Computed values

compound	space group	case	functional	remark	result
the reaction MoF6* + SiH3* → MoF5* + SiH3F* on Si-terminated Mo5Si3(110)	-	-	harmonic transition-state theory on r²SCAN+rVV10//rev-vdW-DF2	the same calculation in rev-vdW-DF2 missed its lab check on barriers; a lower path, on which other bonds change too, may exist; further bonds break past the saddle	log10 of the forward rate constant in s⁻¹ (200 °C, per site at unit coverages) -4.2; log10 of the forward rate constant in s⁻¹ (300 °C, per site at unit coverages) -1.2; log10 of the forward rate constant in s⁻¹ (400 °C, per site at unit coverages) 1.0; log10 of the backward rate constant in s⁻¹ (300 °C, per site at unit coverages) -9.3
β-Si3N4(0001) with 6.0 F and 6.0 NH per nm²	-	etch step (*N)2SiF2 + H(g) → (*N)SiF2• + *NH (H• breaking the Si-N back bond, from the N side; once the site has reacted with 1 HF; the site also has a dative bond to *NH2), 1.50 nm² cell	HSE06-D3(BJ)//r²SCAN+rVV10	not checked against measurements; its electronic state is in doubt	reaction energy (from the separated reactants to the product) 0.92 eV
protolytic elimination of HCl from InClI2 + HI to form InI3 in the gas phase	-	-	PW6B95-D3(BJ)//ωB97X-D3(BJ)	-	reaction enthalpy at 298 K -30.5 kJ/mol
α-cristobalite SiO2(101) with a single-silanol surface concentration of 4.9 × 10¹⁴ cm⁻²	-	reaction O-InEt2* + NH3 → O-InEt(NH2)* + C2H6 (co-reactant's ligand exchange; following O-H* + InEt3 → O-InEt2* + C2H6; the grafted In is bonded to one O and one OH of the surface), simulation box cross-sectional area: 1.63 nm2	HSE06-D3(BJ)//r²SCAN+rVV10 with a ωB97M-V cluster correction	r2SCAN+rVV10 missed its lab check on barriers; a lower path may exist	activation barrier (from the adsorbed state) 1.29 eV; transition-state energy (relative to the separated reactants) 0.49 eV; reverse barrier (from the adsorbed products) 1.29 eV
PtSi	Pnma	interstitial Cl, having pushed one Pt off its site	PBEsol	not checked against measurements; the crystal distorts easily, so it may depend on the cell; may depend on the cell's size	formation energy relative to that of Cl's most stable site (extreme Pt-rich limit, where a native defect costs no energy) 2.87 eV; formation energy relative to that of Cl's most stable site (extreme Si-rich limit, where a native defect costs no energy) 2.56 eV; formation energy relative to that of Cl's most stable site (chemical potentials midway between their two extremes) 2.39 eV
polar o-ZrO2 with 6.25% of the cations replaced by La and 1.56% of the O sites left vacant as compensation	-	(001) film with ε_xx = ε_yy = 0% in the film plane, one Zr30La2O63 SQS supercell, homogeneous reversal, former spacer layers carrying the polarization afterwards and former polar layers acting as spacers	r²SCAN+rVV10	-	volume per cation site (at the transition state) 34.59 Å³; calculated band gap (at the transition state) 4.0 eV
clean β-Ga2O3(010) slab	-	surface O atom (bonded to 3 Ga; level with the adsorbate-free surface's top heavy atom) beside reacted Si2Cl6 (split into Cl4Si2 (on O) and 2 × Cl (on Ga)), surface coverage 0.73 nm⁻²	r²SCAN+rVV10	the surface is metastable, as it has a lower form; other products may be lower	shortest bond length O-Ga 1.83 Å; longest bond length O-Ga 2.08 Å
HfB2	P6/mmm	Nb dissolved, Δμ_i ≤ 0 and vacancy E_f ≥ 0 as the only bounds on the rich limits, no limits from other compounds	PBEsol on r²SCAN geometries	not checked against measurements; may not be converged with the cell's size; this route is in doubt	equilibrium activation energy of diffusion as an interstitial, from its most stable site (Hf-rich) 15.11 eV; equilibrium activation energy of diffusion as an interstitial, from its most stable site (B-rich) 18.35 eV
clean Pt(111) slab	-	etch step CF4(g) → CF3 (on 1 Pt) + F (on 1 Pt) (CF4 breaking its C-F bond), periodic surface cell, 1.07 nm² in area	r²SCAN+rVV10	its electronic state is in doubt	F-C distance at the transition state (a bond that the reaction breaks) 2.32 Å; lower bound on the transition state's imaginary frequency 144 cm-1
hydroxylated α-Al2O3(0001), with 15.3 bridging OH per nm²	-	band of the O-H stretch of OH bonded to two Al (one mode per cell) at the reacting site after the step O-H* + Ru(EtCp)2 → O-Ru(EtCp)* + EtCpH, 1.4 nm² cell	rev-vdW-DF2	the product may have lower forms	mean length of the stretching bonds 0.972 Å
polar o-HfO2 with 6.25% of the cations replaced by La and 1.56% of the O sites left vacant as compensation	-	film orientation (111), biaxial strain 0%, one Hf30La2O63 SQS, switching path: uniform, via Pbcm, oxygen through the cation planes	r²SCAN	the same calculation in r2SCAN+rVV10 missed its lab check; real films switch at far lower fields	intrinsic coercive field from the path's steepest slope (forward) 18.9 MV/cm; intrinsic coercive field from the path's steepest slope (backward) 18.1 MV/cm
SiHCl3 adsorbed on Si-terminated Mo3Si(110) precovered with 16.3 O per nm²	-	1.35 nm² cell	rev-vdW-DF2	the surface itself rearranges; the layer rearranges into a lower form than its reference; the search may have missed a lower arrangement of the layer; may include a further rebuilding of the surface	net Bader charge on the adsorbate 0.03 e; work function change on adsorption -0.05 eV; highest harmonic wavenumber of the adsorbate 2247 cm-1